{"compound": "orthorhombic LiCaSb", "space_group": "Pnma, no. 62", "method": "DFT (r2SCAN)", "formation enthalpy [eV per atom]": -1.11}
{"compound": "monoclinic KGaGeS4", "space_group": "P21, no. 4", "method": "DFT (r2SCAN)", "formation enthalpy [eV per atom]": -0.92}
{"compound": "InAl31Si16Te16", "space_group": "P2", "method": "HSEsol", "formation enthalpy [eV per atom]": -0.19}
{"compound": "cubic TiGe53", "space_group": "F-43m, no. 216", "method": "DFT (r2SCAN)", "formation enthalpy [eV per atom]": 0.03}
{"compound": "aragonite calcium carbonate", "space_group": "Pnma, no. 62", "method": "hybrid DFT (HSE06)", "formation enthalpy [eV per atom]": -2.33, "observed": "formation enthalpy = -1207 kJ/mol (orthorhombic)"}
{"compound": "tetragonal LaTiN2", "space_group": "P4/nmm, no. 129", "method": "DFT (r2SCAN)", "formation enthalpy [eV per atom]": -1.68}
{"compound": "monoclinic Zr2RhCu", "space_group": "P21/m, no. 11", "method": "r2SCAN+rVV10", "formation enthalpy [eV per atom]": -0.52}
{"compound": "Y2NiS", "space_group": "Cmcm", "method": "DFT (r2SCAN)", "formation enthalpy [eV per atom]": -1.32}